Within DFT-r2SCAN, ScNiIrSi3 (I4/mmm, No. 139) is found to have an average Bader volume of Sc of 10.9 Å^3, an average Bader volume of Ni of 15.7 Å^3, an average Bader volume of Ir of 20.9 Å^3 and an average Bader volume of Si of 14.2 Å^3. Within r2SCAN+rVV10, C15H12N4O2 (P-1, No. 2) is found to have an average Bader volume of C of 9.5 Å^3, an average Bader volume of H of 6.5 Å^3, an average Bader volume of O of 16.3 Å^3 and an average Bader volume of N of 10.8 Å^3. MgPtTeO6 (P42nm, No. 102) was studied in DFT-r2SCAN, where its average Bader volume of Mg equals 4.4 Å^3, its average Bader volume of Pt equals 12.4 Å^3, its average Bader volume of Te equals 8.8 Å^3 and its average Bader volume of O equals 12.0 Å^3. Within r2SCAN+U, Rb2NaVOF5 (I4mm, No. 107) is found to have an average Bader volume of Rb of 23.2 Å^3, an average Bader volume of Na of 8.0 Å^3, an average Bader volume of V of 6.9 Å^3, an average Bader volume of O of 15.4 Å^3 and an average Bader volume of F of 14.5 Å^3. Within r2SCAN+rVV10, Ti4GeTe8 (R3m, No. 160) is found to have an average Bader volume of Ti of 11.6 Å^3, an average Bader volume of Ge of 22.3 Å^3 and an average Bader volume of Te of 36.1 Å^3. Rh2AgB (P-3m1, No. 164) was studied in DFT-r2SCAN, where its average Bader volume of Rh equals 15.1 Å^3, its average Bader volume of Ag equals 16.9 Å^3 and its average Bader volume of B equals 5.8 Å^3. Within r2SCAN+rVV10, Ca5Cd3Br16 (Cm, No. 8) is found to have an average Bader volume of Ca of 13.6 Å^3, an average Bader volume of Cd of 17.1 Å^3 and an average Bader volume of Br of 39.1 Å^3. Mg3Pt12Cu (P4/mmm, No. 123) was studied in DFT-r2SCAN, where its average Bader volume of Mg equals 4.9 Å^3, its average Bader volume of Pt equals 17.9 Å^3 and its average Bader volume of Cu equals 10.0 Å^3. Zr3NbZn4 (P4/mmm, No. 123) was studied in DFT-r2SCAN, where its average Bader volume of Zr equals 16.6 Å^3, its average Bader volume of Nb equals 17.4 Å^3 and its average Bader volume of Zn equals 18.7 Å^3. (NH4)2S2O5 (Pnma, No. 62) was studied in r2SCAN+rVV10, where its average Bader volume of N equals 14.1 Å^3, its average Bader volume of H equals 2.7 Å^3, its average Bader volume of S equals 10.2 Å^3 and its average Bader volume of O equals 16.9 Å^3. barium orthoborate (R-3c, No. 167) was studied in DFT-r2SCAN, where its average Bader volume of Ba equals 24.4 Å^3, its average Bader volume of B equals 1.7 Å^3 and its average Bader volume of O equals 16.7 Å^3. Within DFT-r2SCAN, BaNiIr2 (R-3m, No. 166) is found to have an average Bader volume of Ba of 28.7 Å^3, an average Bader volume of Ni of 16.3 Å^3 and an average Bader volume of Ir of 23.4 Å^3. Within DFT-r2SCAN, CaAu3Sb2 (Immm, No. 71) is found to have an average Bader volume of Ca of 13.7 Å^3, an average Bader volume of Au of 25.1 Å^3 and an average Bader volume of Sb of 24.5 Å^3. Within r2SCAN+rVV10, CsKCaBr4 (I4mm, No. 107) is found to have an average Bader volume of Cs of 40.0 Å^3, an average Bader volume of K of 25.4 Å^3, an average Bader volume of Ca of 13.0 Å^3 and an average Bader volume of Br of 44.2 Å^3. Within DFT-r2SCAN, barium chromate (Pnma, No. 62) is found to have an average Bader volume of Ba of 23.5 Å^3, an average Bader volume of Cr of 7.0 Å^3 and an average Bader volume of O of 15.5 Å^3. BiPd2O4 (I41/a, No. 88) was studied in DFT-r2SCAN, where its average Bader volume of Bi equals 15.8 Å^3, its average Bader volume of Pd equals 13.8 Å^3 and its average Bader volume of O equals 10.9 Å^3. Within DFT-r2SCAN, BaAcBiO4 (Imma, No. 74) is found to have an average Bader volume of Ba of 30.3 Å^3, an average Bader volume of Bi of 19.4 Å^3, an average Bader volume of Ac of 22.9 Å^3 and an average Bader volume of O of 18.3 Å^3. Within r2SCAN+rVV10, C13H14N2O3S (P-1, No. 2) is found to have an average Bader volume of C of 9.2 Å^3, an average Bader volume of H of 5.5 Å^3, an average Bader volume of O of 15.4 Å^3, an average Bader volume of N of 12.8 Å^3 and an average Bader volume of S of 31.0 Å^3. Within r2SCAN+rVV10, C14H17N3S (P-1) is found to have an average Bader volume of C of 10.1 Å^3, an average Bader volume of H of 6.0 Å^3, an average Bader volume of N of 15.7 Å^3 and an average Bader volume of S of 32.0 Å^3. C6ON4 (P21/c, No. 14) was studied in r2SCAN+rVV10, where its average Bader volume of C equals 7.9 Å^3, its average Bader volume of O equals 15.8 Å^3 and its average Bader volume of N equals 21.8 Å^3. Within r2SCAN+rVV10, K2LiMgCl5 (Cmc21, No. 36) is found to have an average Bader volume of K of 20.4 Å^3, an average Bader volume of Li of 3.6 Å^3, an average Bader volume of Mg of 5.7 Å^3 and an average Bader volume of Cl of 33.5 Å^3. Within r2SCAN+rVV10, Y8Sn3AsTe4 (R-3m, No. 166) is found to have an average Bader volume of Y of 17.1 Å^3, an average Bader volume of Sn of 41.5 Å^3, an average Bader volume of As of 36.4 Å^3 and an average Bader volume of Te of 41.9 Å^3. Within r2SCAN+rVV10, Ag3AlTe4 (I-42m, No. 121) is found to have an average Bader volume of Ag of 24.4 Å^3, an average Bader volume of Al of 8.6 Å^3 and an average Bader volume of Te of 40.2 Å^3. ZrBe5 (P6/mmm) was studied in DFT-r2SCAN, where its average Bader volume of Zr equals 14.4 Å^3 and its average Bader volume of Be equals 9.6 Å^3.